DFT results

Within DFT-r2SCAN, K2BeSiO4 in I-4 is found to have a magnetic moment of 0.00 μB/atom.

Within r2SCAN+U, inverse trirutile Cr₂O₆Te is found to have a magnetic moment of 0.00 μB/atom.

Within r2SCAN+rVV10, inverse perovskite InLu₃N is found to have a magnetic moment of 0.00 μB/atom.

Within DFT-r2SCAN, CdHo₂Pd₂ in P4/mbm, No. 127 (remark: 4f moments left out) is found to have a magnetic moment of 0.00 μB/atom.

Within r2SCAN+U, dinickel trioxide in R3̄, No. 148 is found to have a magnetic moment of 0.40 μB/atom.

Within r2SCAN+U, FMnO₃Ta in Cc, No. 9 is found to have a magnetic moment of 0.00 μB/atom.

Within r2SCAN+rVV10, F₆HgMn in R3̄, No. 148 is found to have a magnetic moment of 0.38 μB/atom.

Within rev-vdW-DF2, (C2N4Cl2)(Cl2) in P-1 is found to have a magnetic moment of 0.00 μB/atom.